Calculated properties

[ωB97M-V//ωB97X-D3(BJ)] Cl⁺ elimination from SiCl2(NH3)⁺ in vacuum to yield SiCl(NH3) (remark: not checked against measurements): dissociation energy at 0 K = 9.68 eV
[PBE0-D3(BJ)] gaseous TiCp2Me2: shortest Ti-C distance (centre to ligand) = 2.148 Å, longest Ti-C distance (centre to ligand) = 2.410 Å, intrinsic atomic orbital charge on the central Ti = 1.25 e, Bader charge on the central Ti = 1.82 e
[harmonic transition-state theory on r²SCAN+rVV10//rev-vdW-DF2] elementary step Mo((CH3)3CN)(ads) → Mo(ads) + (CH3)3CN(ads) on the Mo(110) surface (remark: the same calculation in rev-vdW-DF2 missed its lab check on barriers; the saddle has no imaginary mode on a rigid slab; the barrier may be far too high, as the path may not begin at the reactant's lowest pose): log10 of the backward rate constant in s⁻¹ (300 °C, per site at unit coverages) = 6.4
[PBE0-D3(BJ)] gas-phase reaction SeHMe → SeH + Me: bond dissociation enthalpy at 298 K = 263.4 kJ/mol, reaction entropy at 298 K and 1 bar = 132 J/(mol K)
[ωB97X-D3(BJ)] gaseous CoMe2, name: dimethylcobalt: Co-C distance (center to ligand) = 1.986 Å, C-Co-C angle = 147 degrees
[r²SCAN+rVV10] otherwise H-covered 4H-SiC(000-1) with bilayer steps, reaction SiHCl(g) → SiHCl* (addition to dangling bonds; the Si atom bridges the two sites) at an atom of a step's edge and a top atom bonded to it (bare Si and bare C), 2.62 nm² cell (remark: not checked against measurements; other bonds change too): reaction energy (from the separated reactants to the product) = -3.19 eV
[rev-vdW-DF2//r²SCAN+rVV10] TiN(100) (clean surface), reaction Mo(C6H6)2 → C12H11Mo* + H* (by C-H scission, with the H going to the surface's N), supercell area of 1.16 nm² (remark: not checked against measurements; a structure isn't fully relaxed): reaction energy (from the separated reactants to the adsorbed products) = 0.19 eV
[rev-vdW-DF2//r²SCAN+rVV10] pristine Co(0001), bis(ethylcyclopentadienyl)ruthenium adsorbed on a full inhibitor layer of butanethiol (bound by BuSH → C4H9S* + ½ H2; 6.1 per nm²), less one molecule per cell,, supercell area of 1.47 nm² (remark: not checked against measurements): molecular adsorption energy (negative if bound) = -0.49 eV